Simulation summary

[r2SCAN+SOC] Ga2 Hf1 Sb2 Ti1 (space group Imma, #74): density of states N(E) averaged over approximately EF ± 0.4 eV = 0.692 states/eV per atom, mixing energy relative to TiGaSb and HfGaSb in the P4/nmm structure = 14.68 meV/atom
[r2SCAN] Cd1 Mg6 Zn3 (space group Cm, #8): density of states N(E) averaged over approximately EF ± 0.4 eV = 0.298 states/eV per atom, largest normal-mode wavenumber at the simulation cell's Brillouin-zone center = 299.8 cm^-1
[HSE12s] Al8 Cu2 Rh1 Ti1 (space group P422, #89): density of states N(E) averaged over approximately EF ± 0.4 eV = 0.374 states/eV per atom
[BEEF-vdW] Hf1 Pt1 Se8 Sn1 Ti1 (space group P2/m, #10) (remark: doubtful: it relaxed to a cell whose proportions differ from the given one's by over 8%): density of states N(E) averaged over approximately EF ± 0.4 eV = 0.298 states/eV per atom
[SG4] Ag1 Al9 Nb1 W1 (space group Fmm2, #42): density of states N(E) averaged over approximately EF ± 0.4 eV = 0.352 states/eV per atom
[HSE06] Al1 As1 Ga1 In2 N3 (space group Pm, #6): density of states N(E) averaged over approximately EF ± 0.4 eV = 0.074 states/eV per atom, mixing energy relative to In2Al2N3As and In2Ga2N3As in the Pm structure = -4.233 meV/atom
[r2SCAN+SOC] Ge1 Si7 Ta4 (space group P4mm, #99): density of states N(E) averaged over approximately EF ± 0.4 eV = 0.259 states/eV per atom
[AM05] Nb11Os (space group Immm): density of states N(E) averaged over approximately EF ± 0.4 eV = 1.119 states/eV per atom
[r2SCAN+rVV10] FeCu5Pt2 (space group I4/mmm) (remark: not the ground state): density of states N(E) averaged over approximately EF ± 0.4 eV = 0.437 states/eV per atom, spin polarisation in the vicinity of the Fermi level = -42.08 %, maximum spin magnetic moment on a single atom = 3.276 μ_B
[optB88-vdW] As12 Ba1 Ca1 (space group Pm, #6): density of states N(E) averaged over approximately EF ± 0.4 eV = 0.376 states/eV per atom
[PBEsol] B2 Ni3 Sc1 (space group P6/mmm, #191): density of states N(E) averaged over approximately EF ± 0.4 eV = 0.649 states/eV per atom, largest normal-mode wavenumber at the simulation cell's Brillouin-zone center = 687.6 cm^-1
[WC] Fe1 Nb10 Re1 (space group I4/mmm, #139): density of states N(E) averaged over approximately EF ± 0.4 eV = 0.985 states/eV per atom, spin polarisation in the vicinity of the Fermi level = 2.35 %, maximum spin magnetic moment on a single atom = 1.250 μ_B
[BEEF-vdW] Cu4 Sc1 Ti1 Zr6 (space group I4mm, #107), under biaxial strain of +2.4% in the (001) plane, other dimensions fixed: density of states N(E) averaged over approximately EF ± 0.4 eV = 0.816 states/eV per atom
[r2SCAN] Cu1 Pt1 Ti4 (space group Cmmm, #65): density of states N(E) averaged over approximately EF ± 0.4 eV = 0.760 states/eV per atom, largest normal-mode wavenumber at the simulation cell's Brillouin-zone center = 326.6 cm^-1
[rev-vdW-DF2] Al3 Ru1 W2 (space group P6_3/mmc, #194): density of states N(E) averaged over approximately EF ± 0.4 eV = 0.488 states/eV per atom
[vdW-DF-cx] In4 Pd3 Pt5 (space group P-1, #2): density of states N(E) averaged over approximately EF ± 0.4 eV = 0.348 states/eV per atom